DD-RSH-CAM run on tricalcium tungstate in R-3, rhombohedral, calcium-on-tungsten antisite defect (CaW), crystallographic site 3b, atomic coordinates (0, 0, 0.5) finished: ε(0/-3) − Ev = 3.59 eV, Ec − ε(0/-3) = 2.86 eV, ε(-3/-4) − Ev = 4.26 eV, Ec − ε(-3/-4) = 2.19 eV
r2SCAN with HSE06 band edges run on magnesium selenate in Cmcm, orthorhombic, hydrogen interstitial (H_i) finished: ε(+1/0) − Ev = 3.60 eV, Ec − ε(+1/0) = 1.74 eV, ε(0/-1) − Ev = 3.89 eV, Ec − ε(0/-1) = 1.45 eV
DD-RSH-CAM run on La2MgPtO6 in P21/c, Pt on Mg's site finished: ε(+2/+1) − Ev = 2.37 eV, Ec − ε(+2/+1) = 2.67 eV, ε(+1/0) − Ev = 2.69 eV, Ec − ε(+1/0) = 2.35 eV, ε(0/-2) − Ev = 3.60 eV, Ec − ε(0/-2) = 1.44 eV
HSE06 run on ordered ZnSe0.8S0.2 in R3m, rhombohedral, selenium-on-zinc antisite defect (SeZn), site 3a: 0 0 0.6 finished: ε(+2/+1) − Ev = 0.17 eV, Ec − ε(+2/+1) = 2.28 eV, ε(+1/0) − Ev = 0.55 eV, Ec − ε(+1/0) = 1.90 eV, ε(0/-2) − Ev = 1.88 eV, Ec − ε(0/-2) = 0.57 eV
HSE06 run on In8As7P in F-43m, As vacancy, site 4a at 0 0 0 (remark: further charges may be stable) finished: ε(+3/+1) − Ev = 0.11 eV, Ec − ε(+3/+1) = 0.42 eV, ε(+1/0) − Ev = 0.53 eV, Ec − ε(+1/0) = 0.00 eV
HSE06 run on CdAg2SiTe4 in I-42m, tetragonal, substitutional samarium impurity at the cadmium site (SmCd) (remark: 4f levels left out) finished: ε(+1/0) − Ev = 1.10 eV, Ec − ε(+1/0) = 0.01 eV
PBE0 run on hafnia in Pca21, orthorhombic, yttrium–strontium defect pair (YHf–SrHf) (remark: the host may rearrange around Sr_Hf–Y_Hf(+2); the host may rearrange around Sr_Hf–Y_Hf(+1)) finished: ε(+2/+1) − Ev = 0.79 eV
DD-RSH-CAM run on calcium gallate in Pna21, orthorhombic, hydrogen interstitial (H_i) finished: ε(+1/-1) − Ev = 5.79 eV, Ec − ε(+1/-1) = 0.96 eV